Calculated properties

At the HSE level, a lithium-on-silver substitution (site 4 of 4) in intermetallic Sr₂Ag₅Al₃ (C222, No. 21) (1 in 15) shows a N(E) within ~0.4 eV of EF of 0.284 states/eV per atom.

According to HSE, a neutral O vacancy (5-fold site) in LaBiRu2O6 (R3) (30-atom cell) (remark: doubtful: the average over energy may be far from the value at the Fermi level itself, and can even change the other way) has a N(E) within ~0.4 eV of EF of 0.380 states/eV per atom.

According to GGA-PBEsol, TiMo₂AlC₂ MAX phase (remark: doubtful: the average over energy may be far from the value at the Fermi level itself, and can even change the other way) has a N(E) within ~0.4 eV of EF of 0.438 states/eV per atom.

According to r²SCAN+rVV10, a manganese-on-molybdenum substitution in intermetallic TaMo₂ (I4/mmm, No. 139) (1 in 18) has a N(E) within ~0.4 eV of EF of 0.439 states/eV per atom.

At the HSE level, Ta substituting for Co in CoPt3 (Pm-3m) (1 in 8) shows a N(E) within ~0.4 eV of EF of 0.529 states/eV per atom, a spin polarization near EF of -1.12 % and a largest local magnetic moment (spin contribution) of 2.540 μ_B.

According to HSE, a neutral vacancy on the palladium sublattice in intermetallic CaPd₂Ag₄ (I4/mmm, No. 139) (28-atom cell) has a N(E) within ~0.4 eV of EF of 0.261 states/eV per atom.

At the GGA-PBEsol level, a cadmium-on-indium substitution in intermetallic YScInAl (P4mm, No. 99) (1 in 8) shows a N(E) within ~0.4 eV of EF of 0.596 states/eV per atom.

According to GGA-PBEsol, intermetallic V₃Fe₄Ga (Pmmm, No. 47) has a N(E) within ~0.4 eV of EF of 1.067 states/eV per atom, a spin polarization near EF of 28.94 %, a shear modulus (VRH average) of 92.06 GPa, a Young's modulus (Voigt–Reuss–Hill average) of 245.1 GPa, a largest local magnetic moment (spin contribution) of 1.107 μ_B and a Voigt-Reuss-Hill Poisson ratio ν_VRH of 0.331.